{"compound": "RuCuAl4", "space_group": "R-3m", "system": "neutral Ru vacancy, 24-atom cell, from the pure elements", "method": "PET-MAD-S 1.6 (machine-learned potential)", "energy of formation [eV]": 1.76}
{"compound": "TaWS2Se2", "space_group": "P3m1", "system": "As substituting for S (next to 3 W), under -2.4% of biaxial strain in the (0001) plane, 25% As", "method": "PBE+D3(BJ)", "remark": "doubtful", "electronic density of states near the Fermi level (within about 0.4 eV) [states/eV per atom]": 0.551}
{"compound": "trigonal BaNbSbO6", "space_group": "P312", "method": "PBE", "B_0 [GPa]": 83}
{"compound": "zinc aluminate spinel", "space_group": "Fd-3m", "system": "neutral Al_Zn defect, 28-atom cell", "method": "r2SCAN", "average outward movement of the atoms coordinating the defect site [Å]": -0.132, "maximum host-atom displacement [Å]": 0.137}
{"compound": "orthorhombic ordered Sc0.5In0.5N", "space_group": "Pmn21", "system": "C_N defect (next to 1 In and 3 Sc), 1 in 16", "method": "AM05", "net spin magnetisation per cell [Bohr magnetons]": 1, "highest spin magnetic moment among all atomic sites [Bohr magnetons]": 0.551}
{"compound": "YGaPb", "space_group": "P-62m", "method": "PBEsol", "remark": "without LO-TO splitting", "top zone-centre optical mode [1/cm]": 166}
{"compound": "tetragonal MgAg3", "space_group": "I4/mmm", "system": "Li_Mg defect, 1 in 8", "method": "PBEsol", "a [Å]": 4.071, "c [Å]": 8.123, "average bond length at the dopant site (12 nearest neighbors) [Å]": 2.859, "atomic volume change ΔΩ/Ω_0 [%]": -0.656}
{"compound": "tetragonal indium(II) telluride", "space_group": "I4/mcm", "system": "neutral In_Te defect, 32-atom cell, In-rich", "method": "PBEsol", "energy of formation [eV]": 0.84}